{"formula": "Cu2MgGeSeS3", "sg": "Cm", "case": "(001) surface", "xc": "r2SCAN meta-GGA", "remark": "may be polar", "surface energy [J/m2]": 1.07}
{"formula": "yttrium scandium oxide (Y3ScO6)", "sg": "No. 206", "xc": "r2SCAN+rVV10", "density [g/cm³]": 4.82, "cohesive energy [eV/atom]": 7.33}
{"formula": "chalcopyrite BeSiAs2", "sg": "No. 122", "xc": "HSEsol, of the electrons alone, at long wavelengths", "birefringence": 0.013, "refractive index": 3.055}
{"formula": "Tb4PdGa12", "sg": "Im-3m", "xc": "r2SCAN, for the best-conducting or the mean polarisation", "energy of the lowest plasmon for the best-conducting or the mean polarisation [eV]": 14.39}
{"formula": "BeZnSi2As4 (121)", "sg": "No. 82", "xc": "r2SCAN meta-GGA", "surface energy [J/m2]": 0.97}
{"formula": "silver cadmium gallium telluride (AgCd2GaTe4)", "sg": "No. 121", "xc": "AMSET without the carriers' screening of phonons (r2SCAN's bands fitted to HSE06's, with spin-orbit coupling)", "mobility of holes at 900 K by AMSET [cm²/(V s)]": 21, "peak power factor with holes at 900 K by AMSET [μW/(cm K²)]": 16.0, "Seebeck coefficient with 10¹⁹ holes per cm³ at 900 K by AMSET [μV/K]": 418, "peak figure of merit with holes at 900 K for an assumed lattice": 0.89, "mobility of holes at 900 K by AMSET along the second-best axis [cm²/(V s)]": 21, "rate at which polar phonons scatter holes in the pure crystal at 900 K [per ps]": 129.8}
{"formula": "intermetallic Li9BaZn3", "sg": "No. 12", "xc": "r2SCAN meta-GGA", "density [g/cm³]": 2.47, "energy above competing phases [meV/atom]": 28, "cohesive energy [eV/atom]": 1.66, "states at Fermi level [per eV per atom]": 0.48}
{"formula": "lithium tin selenide (Li2SnSe3)", "sg": "No. 9", "xc": "strained cells' levels (r2SCAN, without spin-orbit coupling)", "holes' deformation potential [eV]": 1.7}
{"formula": "olivine-type MgAl2S4", "xc": "r2SCAN+rVV10", "lattice thermal conductivity along a at 300 K by the Boltzmann equation in r2SCAN [W/(m K)]": 3.97, "lattice thermal conductivity along b at 300 K by the Boltzmann equation in r2SCAN [W/(m K)]": 5.93, "lattice thermal conductivity along c at 300 K by the Boltzmann equation in r2SCAN [W/(m K)]": 7.94, "free path beyond which half of the heat is carried at 300 K by the Boltzmann equation in r2SCAN [nm]": 38.4, "mean lattice thermal conductivity with one isotope of each element at 300 K by the Boltzmann equation in r2SCAN [W/(m K)]": 6.02, "share of the heat-carrying phonons' scattering that is by four-phonon collisions at 300 K by the Boltzmann equation in r2SCAN [%]": 4.5}
{"formula": "HfZrRu2", "sg": "Fm-3m", "xc": "r2SCAN meta-GGA", "density [g/cm³]": 11.47, "energy above competing phases [meV/atom]": 1, "cohesive energy [eV/atom]": 6.95, "states at Fermi level [per eV per atom]": 0.19}
{"formula": "SnGeO3", "sg": "No. 148", "xc": "MPB, on r2SCAN with the gap of HSE06", "shortest wavelength at which a waveguide's dispersion is anomalous [nm]": 814}
{"formula": "NiAs-type TiSb (20-23)", "xc": "r2SCAN meta-GGA", "surface energy [J/m2]": 1.11}
{"formula": "T2-MgAl2C2", "xc": "HSE06 hybrid DFT", "theoretical least direct gap [eV]": 3.84, "density [g/cm³]": 3.00, "energy above competing phases [meV/atom]": -13}
{"formula": "lithium niobium oxide (Li3Nb6O11)", "sg": "No. 164", "xc": "r2SCAN meta-GGA", "density [g/cm³]": 5.38, "energy above competing phases [meV/atom]": 121, "cohesive energy [eV/atom]": 6.24, "states at Fermi level [per eV per atom]": 0.04}
{"formula": "Nb3TeI7", "sg": "No. 160", "xc": "r2SCAN meta-GGA", "electronic permittivity by r2SCAN": 7.93}
{"formula": "magnesium zinc sulfide (MgZnS2)", "sg": "No. 33", "case": "temperature: 300", "xc": "r2SCAN+rVV10", "lattice thermal conductivity in its best direction at 300 K by the Boltzmann equation in r2SCAN [W/(m K)]": 13.69, "mean lattice thermal conductivity with one isotope of each element at 300 K by the Boltzmann equation in r2SCAN [W/(m K)]": 13.19, "share of the heat-carrying phonons' scattering that is by four-phonon collisions at 300 K by the Boltzmann equation in r2SCAN [%]": 8.6, "free path beyond which half of the heat is carried at 300 K by the Boltzmann equation in r2SCAN [nm]": 171.8, "lattice thermal conductivity along a at 300 K by the Boltzmann equation in r2SCAN [W/(m K)]": 12.01, "lattice thermal conductivity along b at 300 K by the Boltzmann equation in r2SCAN [W/(m K)]": 12.59}
{"formula": "ScRe2", "sg": "P63/mmc", "xc": "r2SCAN meta-GGA", "energy of formation [eV/atom]": -0.38}
{"formula": "copper mercury aluminum sulfide (CuHg2AlS4)", "sg": "No. 82", "xc": "AMSET without the carriers' screening of phonons (r2SCAN's bands fitted to HSE06's, with spin-orbit coupling)", "mobility of holes at 600 K by AMSET [cm²/(V s)]": 5, "peak power factor with holes at 600 K by AMSET [μW/(cm K²)]": 12.8, "Seebeck coefficient with 10¹⁹ holes per cm³ at 600 K by AMSET [μV/K]": 517, "peak figure of merit with holes at 600 K for an assumed lattice": 0.56, "mobility of holes at 600 K by AMSET along the second-best axis [cm²/(V s)]": 5, "rate at which polar phonons scatter holes in the pure crystal at 600 K [per ps]": 293.1}
{"formula": "scandium gold oxide (Sc3AuO)", "sg": "No. 140", "case": "(100) face", "xc": "r2SCAN meta-GGA", "surface energy [J/m2]": 1.57}
{"formula": "HoWC2", "sg": "Pnma", "case": "(102) surface", "xc": "r2SCAN meta-GGA", "surface energy [J/m2]": 1.98}
{"formula": "lanthanum yttrium scandium oxide (LaY3Sc4O12)", "sg": "No. 6", "xc": "HSE06 hybrid DFT", "theoretical band gap [eV]": 6.14}
{"formula": "intermetallic HfOs2", "sg": "No. 141", "xc": "r2SCAN+rVV10, from the Fermi surface", "mean plasma frequency [eV]": 5.35}
{"formula": "Ag2CdGeSe4", "sg": "Pna21", "xc": "HSE06 hybrid DFT", "energy of formation [eV/atom]": -0.42}
{"formula": "GdAu", "sg": "Cmcm", "case": "(101) surface", "xc": "r2SCAN meta-GGA", "work function [eV]": 3.22}
{"formula": "K4TeO4", "sg": "No. 2", "xc": "r2SCAN meta-GGA", "density [g/cm³]": 3.18, "energy above competing phases [meV/atom]": 23, "cohesive energy [eV/atom]": 3.41}
{"formula": "alpha-NaAlO2", "sg": "R-3m", "xc": "r2SCAN meta-GGA", "theoretical least direct gap [eV]": 5.91}
{"formula": "GaAlAsP", "sg": "I212121", "xc": "HSE06 hybrid DFT", "theoretical band gap [eV]": 2.16}
{"formula": "intermetallic Ca2Pd2Bi", "sg": "No. 71", "xc": "r2SCAN, for the best-conducting or the mean polarisation", "remark": "above a zero of ε1 at 1.46 eV that is too damped to count", "energy of the lowest plasmon for the best-conducting or the mean polarisation [eV]": 10.88}
{"formula": "Ag2HgGeSe4 (001)", "sg": "No. 121", "xc": "r2SCAN meta-GGA", "ionization energy [eV]": 5.21}
{"formula": "FeSn2", "sg": "I4/mcm", "xc": "phonons alone in PBEsol, with the spins held in order, at 300 K", "phonon-limited mean free path of electrons at 300 K [nm]": 19.1, "phonon-limited resistivity at 300 K [μΩ cm]": 35.13}
{"formula": "Cu2CdGeTeS3", "sg": "No. 8", "xc": "HSE06, on the structure from r2SCAN, of the electrons alone, at long wavelengths", "birefringence in HSE06": 0.126, "refractive index in HSE06": 2.771}
{"formula": "NdBiO2Cl2", "sg": "P4mm", "xc": "HSE06 hybrid DFT", "remark": "4f moments left out", "net moment [μB/atom]": 0.00}